PET-MAD-S 1.6 (machine-learned potential) run on (110) B2 RuSc surface, 4.5 Å thick film finished: specific surface energy = 2.0 J m-2
LDA run on GaScMgO4 in R3m, rhombohedral, Ti_Ga, 1/4 substitution (remark: doubtful: the moment doesn't fit the electron count, so bands are partly filled on this k-mesh) finished: total magnetization of the cell = 0.874 Bohr magnetons, largest on-site spin moment = 0.573 Bohr magnetons
GGA-PBE run on (11-20) Al3PAs2 surface in P3m1, trigonal, 8.0 Å thick film finished: calculated direct gap E_g,dir = 1.424 eV
GGA-PBEsol run on (100) ordered Ga0.8Al0.2N surface in I-4, tetragonal, 3.5 Å thick film finished: VBM depth below vacuum = 5.3 eV
GGA-PBEsol run on MoB4 in Immm, orthorhombic, neutral H_i, 40-atom simulation cell finished: mean density of states in a window of roughly ±0.4 eV centred on E_F = 0.110 states/eV per atom
rev-vdW-DF2 run on GeSb2Se4 in R3m, rhombohedral, sheet, layer number N = 1 (remark: doubtful) finished: VBM depth below vacuum = 5.8 eV
RPBE+D3 run on InI, (001) film, about 12 Å thick, with Au for the outermost In finished: CBM depth below vacuum = 4.0 eV
GGA-PBEsol run on Ca2SnP2Cl2 in Pm finished: incompressibility = 32 GPa
LDA run on AlCsO2 in Fd-3m, cubic, F_O, 1/16 substitution finished: calculated largest gap near E_F = 4.174 eV, calculated HOMO-LUMO energy gap ΔE_HL = 0.000 eV
GGA-PBE run on Co2Ta4N in Fd-3m, cubic, neutral Ta_Co, 28-atom simulation cell finished: mean outward NN displacement Δr around the defect = 0.022 angstrom, maximum host-atom displacement Δr_max = 0.304 angstrom
GGA-PBE run on Sn5Sb in Cm, monoclinic finished: formation energy per atom = 0.0 eV atom⁻¹
r²SCAN run on MoN in P31c, C substituting for N (site 2 of 2), 1 in 16 finished: ΔE_sub = 1.1 eV
r²SCAN run on WSn2 in P6222 finished: formation energy per atom = 0.6 eV atom⁻¹
PBE+D3(BJ) run on WMoSe4 in P-6m2, N substituting for Se (next to 3 W), 1 in 16 finished: calculated HOMO-LUMO energy gap ΔE_HL = 0.000 eV
PET-OMat-S (machine-learned potential) run on ordered Au2As2.5P0.5 in Cm, monoclinic finished: incompressibility = 64 GPa
HSE03 run on ordered WSe1.25S0.75 in Cm, monoclinic, neutral v_S (site 3 of 3), 24-atom simulation cell finished: calculated largest gap near E_F = 0.777 eV, calculated HOMO-LUMO energy gap ΔE_HL = 0.777 eV